Computed values

When ZnSiP (Cm) is calculated with r²SCAN+rVV10, the mean phonon frequency (Zn) is 141 cm-1, the mean phonon frequency (Si) is 322 cm-1 and the mean phonon frequency (P) is 299 cm-1.
When Li2AlO(BO3) (P2_1/c) is calculated with r2SCAN, the mean phonon frequency (Li) is 416 cm-1, the mean phonon frequency (Al) is 485 cm-1, the mean phonon frequency (B) is 902 cm-1 and the mean phonon frequency (O) is 506 cm-1.
When La3Ni2B2N3 (I4/mmm) is calculated with r2SCAN, the mean phonon frequency (La) is 128 cm-1, the mean phonon frequency (Ni) is 191 cm-1, the mean phonon frequency (B) is 534 cm-1 and the mean phonon frequency (N) is 388 cm-1.
When Sr2AgF6 (Cmce) is calculated with r2SCAN, the mean phonon frequency (Ag) is 147 cm-1, the mean phonon frequency (Sr) is 147 cm-1 and the mean phonon frequency (F) is 253 cm-1.
We ran r2SCAN on AgScP2O7 (C2) and found that its mean phonon frequency (Ag) is 85 cm-1, its mean phonon frequency (Sc) is 276 cm-1, its mean phonon frequency (P) is 637 cm-1 and its mean phonon frequency (O) is 511 cm-1.
When Nb4V2Si5 (Ibam) is calculated with r2SCAN, the mean phonon frequency (Nb) is 186 cm-1, the mean phonon frequency (V) is 258 cm-1 and the mean phonon frequency (Si) is 326 cm-1.
When tetragonal CsAuI3 perovskite (I4/mmm) is calculated with r²SCAN+rVV10, the mean phonon frequency (Cs) is 38 cm-1, the mean phonon frequency (Au) is 86 cm-1 and the mean phonon frequency (I) is 72 cm-1.
When AgPdO(PO4) (P-1) is calculated with r2SCAN, the mean phonon frequency is 410 cm-1, the Debye temperature of the mean phonon frequency is 787 K, the widest phonon gap is 193 cm-1, the zero point energy is 76.3 meV/atom and the isochoric specific heat at 298 K is 0.438 J/(g K).
When V6Si5 (Ibam) is calculated with r2SCAN, the mean phonon frequency (V) is 254 cm-1 and the mean phonon frequency (Si) is 338 cm-1.
We ran r²SCAN+rVV10 on AlTeS3 (P2_1/c) and found that its mean phonon frequency (Al) is 328 cm-1, its mean phonon frequency (Te) is 108 cm-1 and its mean phonon frequency (S) is 230 cm-1.
We ran r2SCAN on ordered Ba1.5Sr0.5NF (Cm) and found that its mean phonon frequency (Ba) is 93 cm-1, its mean phonon frequency (Sr) is 125 cm-1, its mean phonon frequency (N) is 276 cm-1 and its mean phonon frequency (F) is 154 cm-1.
When tetragonal LiLuF4 is calculated with r2SCAN, the mean phonon frequency (Li) is 409 cm-1, the mean phonon frequency (Lu) is 141 cm-1 and the mean phonon frequency (F) is 300 cm-1.